Calculated properties

We ran r2SCAN+rVV10 on Ir1 Se6 Ta2 (C2/m, monoclinic) and found that its resistivity times mean free path along worst axis is 960 ×10⁻¹⁶ Ω m².
We ran DFT-r2SCAN on Ge2 Mg4 Sr1 (P4_2/mnm, tetragonal) and found that its resistivity times mean free path along worst axis is 32.8 ×10⁻¹⁶ Ω m².
When Bi1 Mg2 Rh1 (P4/mmm, tetragonal) is calculated with DFT-r2SCAN, the resistivity times mean free path along worst axis is 14.7 ×10⁻¹⁶ Ω m².
We ran DFT-r2SCAN on MgPtIn (P-62m) and found that its resistivity times mean free path along worst axis is 14.7 ×10⁻¹⁶ Ω m².
We ran DFT-r2SCAN on Hf2 Sc1 Zn9 (R-3m, rhombohedral) and found that its resistivity times mean free path along worst axis is 15.8 ×10⁻¹⁶ Ω m² and its spin polarisation of current is -3 %.
When Ca1 Ga3 Ir1 (I4mm, tetragonal) is calculated with DFT-r2SCAN, the resistivity times mean free path along worst axis is 13.6 ×10⁻¹⁶ Ω m².
When Ag3 Ca4 Si1 (R-3m, rhombohedral) is calculated with DFT-r2SCAN, the resistivity times mean free path along worst axis is 22.8 ×10⁻¹⁶ Ω m².
We ran DFT-r2SCAN on FeAgZn4 (P4/mmm) and found that its resistivity times mean free path along worst axis is 11.6 ×10⁻¹⁶ Ω m² and its spin polarisation of current is 57 %.
We ran DFT-r2SCAN on As1 F1 La1 Rh1 (P4/nmm, tetragonal) and found that its resistivity times mean free path along worst axis is 154 ×10⁻¹⁶ Ω m².
We ran DFT-r2SCAN on Au3 Ca4 Pt1 (Pmm2, orthorhombic) and found that its resistivity times mean free path along worst axis is 27.8 ×10⁻¹⁶ Ω m².
When LaNi2 (C2/m) is calculated with DFT-r2SCAN, the resistivity times mean free path along worst axis is 27.8 ×10⁻¹⁶ Ω m².
When SrZn11Ga (C2/m) is calculated with DFT-r2SCAN, the resistivity times mean free path along worst axis is 20.3 ×10⁻¹⁶ Ω m².
When SrLaBi (I4/mmm) is calculated with r2SCAN+rVV10, the resistivity times mean free path along worst axis is 361 ×10⁻¹⁶ Ω m² and the spin polarisation of current is 29 %.
We ran DFT-r2SCAN on Al1 La1 Mg1 Pt2 (I-4m2, tetragonal) and found that its resistivity times mean free path along worst axis is 20.4 ×10⁻¹⁶ Ω m².
We ran DFT-r2SCAN on Th2Tl (I4/mcm) and found that its resistivity times mean free path along worst axis is 22.3 ×10⁻¹⁶ Ω m².
When CrIrO4 (I41md) is calculated with r2SCAN+U, the resistivity times mean free path along worst axis is 61.0 ×10⁻¹⁶ Ω m².